Computed values

With rev-vdW-DF2, we obtain for PtNb2Se6 (C2/m) (+1.6% biaxial strain in the (010) plane, other dimensions held) a density of states within about 0.2 eV of the Fermi level of 0.212 states/eV per atom, an energy relative to the unstrained cell of 3.302 meV/atom and a mean in-plane stress, positive in tension of 1.586 GPa.
Calculations on intermetallic RuNi3Co3Al (No. 160) with SevenNet-0 (machine-learned potential) yield an elastic constant C44 of 36.23 GPa, a Poisson's ratio (Hill average) of 0.401, a longitudinal speed of sound in a polycrystal of 5.034 km/s, a transverse speed of sound in a polycrystal of 2.043 km/s and an elastic Debye temperature of 306.3 K.
With vdW-DF3-opt2, we obtain for intermetallic Mo2Co3Al (No. 123) a density of states within about 0.2 eV of the Fermi level of 0.517 states/eV per atom.
Calculations on ordered Cd0.75Zn0.25Te0.5Se0.5 (No. 8) (P1 chemical order, 50% hetero-pairs) with hybrid DFT (HSE06) (remark: doubtful: it includes the strain energy of another functional's geometry) yield an energy relative to the C2 order of 2.296 meV/atom.